Computed values

According to PBEsol, Cr₅B₄(110) surface (space group P4₂/mmc) (spin-paired calculation) has a surface energy of 3.35 J/m2.

At the r2SCAN level, the (100) surface of MnRhB2 (space group P21/c) shows a surface energy of 1.81 J/m2.

According to r2SCAN+rVV10, MgZnSe₂(100) surface (space group Pmn2₁) has a surface energy of 0.58 J/m2.

At the r2SCAN level, P₄O₆(221) surface (space group Cmcm) shows a surface energy of 0.02 J/m2.

At the r2SCAN+rVV10 level, PmCdF₅(010) surface (space group P-1) shows a surface energy of 0.87 J/m2.

According to r2SCAN, MnCo₂(102) surface (space group I4/mmm) has a surface energy of 2.55 J/m2.

According to r2SCAN, c-Zr₃N₄(321) surface has a surface energy of 1.98 J/m2.

According to r2SCAN, Cs₂CuPdCl₅(102) surface (space group P4/mmm) (remark: perhaps lowered by a distortion) has a surface energy of 0.18 J/m2.

According to r2SCAN, PbY₈Ta₃O₂₁(001) surface (space group C2) (remark: perhaps lowered by a distortion) has a surface energy of 1.19 J/m2.

At the r2SCAN+rVV10 level, Cu₂MgSiTe₄(101) surface (space group I-42m) shows a surface energy of 0.54 J/m2.

At the r2SCAN level, Cd₂GeSiP₄(110) surface (space group I-4) shows a surface energy of 0.76 J/m2.

At the r2SCAN level, the (112) surface of Ca2Bi2O7 (space group Imma) (remark: may be polar) shows a surface energy of 0.98 J/m2.

At the r2SCAN+rVV10 level, the (101) surface of KV₂Mo₂O₈(AsO₄) (space group P2₁2₁2₁) (remark: may be polar) shows a surface energy of 0.46 J/m2.

According to r2SCAN+rVV10, AgAl₃(11-20) surface (space group P6₃/mmc) has a surface energy of 0.70 J/m2.

According to r2SCAN+rVV10, OsIr₂(001) surface (space group I4/mmm) has a surface energy of 3.48 J/m2.

According to r2SCAN, AgZn₇Ta₁₆O₄₈(100) surface (space group C2/m) (remark: may be polar) has a surface energy of 1.16 J/m2.

At the r2SCAN+rVV10 level, chalcopyrite ZnGeP₂(213) surface (space group I-42d) shows a surface energy of 1.15 J/m2.

At the r2SCAN+rVV10 level, the (10-10) surface of MgReCN (space group P63mc) shows a surface energy of 3.14 J/m2.

At the r2SCAN+rVV10 level, Ga₄Sb₃As(310) surface (space group P-43m) shows a surface energy of 0.78 J/m2.

At the r2SCAN level, the (001) surface of Y2Zn4ThO4S5 (space group P-4m2) (remark: may be polar) shows a surface energy of 2.36 J/m2.

At the r2SCAN level, BaNb₂O₆(001) surface (space group P4) shows a surface energy of 0.76 J/m2.

According to r2SCAN, scheelite-type BaMoO₄(112) surface (space group I4₁/a) has a surface energy of 0.51 J/m2.

At the r2SCAN level, BeZn₂Si₃As₆(105) surface (space group I-42d) (remark: may be polar) shows a surface energy of 0.90 J/m2.

At the r2SCAN level, Ba₃Pt₇Au₈(011) surface (space group Cmmm) shows a surface energy of 1.15 J/m2.

At the r2SCAN+rVV10 level, HfGe₇Si₄Se₂₄(21-1) surface (space group P1) shows a surface energy of 0.60 J/m2.

At the r2SCAN level, the (011) surface of Ca7Cu8NiO16 (space group Amm2) (remark: may be polar) shows a surface energy of 1.18 J/m2.

According to r2SCAN, the (100) surface of TiO(SO₄) (space group Pnma) has a surface energy of 0.48 J/m2.

According to r2SCAN+rVV10, Na₂Li₂Ru₇Ga₂Al₆(010) surface (space group Cmcm) has a surface energy of 0.27 J/m2.

According to r2SCAN, CsAg₇Bi₈F₃₂(101) surface (space group Immm) has a surface energy of 0.30 J/m2.

At the r2SCAN level, LaAcCoAlO₆(102) surface (space group P4/nmm) (spin-paired calculation) shows a surface energy of 1.75 J/m2.

According to r2SCAN+rVV10, Ga₂SnBi₂(112) surface (space group I4/mmm) (remark: perhaps lowered by a distortion) has a surface energy of 0.41 J/m2.

At the r2SCAN level, the (100) surface of V32N3 (space group P2/m) shows a surface energy of 2.84 J/m2.